Computed values

r²SCAN gives an O atom (bonded to 2 In and 1 Zn; to 2 In, 1 Ga and 1 Zn without the defect; 3.29 Å from the defect) at interstitial H (charge -1; as a hydroxyl; nearest metals Ga at 2.5 Å, In at 2.6 Å, Zn at 2.6 Å, Zn at 3.0 Å and In at 3.1 Å) in amorphous indium gallium zinc oxide with an atomic ratio of In:Ga:Zn = 3:2:1 (remark: such values missed their lab check; a learned potential made the glass; it may ionize in a larger cell; metals trap two of the electrons, and in HSE06 such forms are almost never as stable as charge +1; includes a lasting rearrangement of the glass) a quadrupole coupling C_Q of ¹⁷O of 3.55 MHz and a field-gradient asymmetry η of 0.23.
r²SCAN predicts that an O atom (bonded to 1 In and 2 Ga; 2.38 Å from the defect) at an O vacancy holding one H (charge -1; as H on metal; the missing O was bonded to 1 In and 2 Ga; nearest metals Ga at 1.7 Å, In at 1.8 Å, Ga at 2.2 Å, Ga at 3.2 Å and Ga at 3.3 Å) in In-Ga-O in the amorphous phase (In:Ga at. ratio 1:5) (remark: such values missed their lab check; a learned potential made the glass; metals trap two of the electrons, and in HSE06 such forms are almost never as stable as charge +1) has a quadrupole coupling C_Q of ¹⁷O of 5.09 MHz and a field-gradient asymmetry η of 0.63.
LAK on r2SCAN geometries predicts that an O atom (bonded to 4 In; 3.07 Å from the defect) at interstitial H (charge -1; as a hydroxyl; nearest metals Zn at 2.4 Å, Zn at 2.5 Å, In at 2.7 Å, In at 2.8 Å and In at 3.0 Å) in In-Zn-O in the amorphous phase (In:Zn at. ratio 2:1) (remark: such values missed their lab check; a learned potential made the glass; metals trap two of the electrons, and in HSE06 such forms are almost never as stable as charge +1; includes a lasting rearrangement of the glass) has a quadrupole coupling C_Q of ¹⁷O of -1.59 MHz.
LAK on r2SCAN geometries predicts that an O atom (bonded to 3 Ga at 1.78 to 2.00 Å) in amorphous Ga2O3 (defect-free, quenched sample 8) (remark: such values missed their lab check; a learned potential made the glass; the sign means little, as η is near 1) has a quadrupole coupling C_Q of ¹⁷O of 4.63 MHz.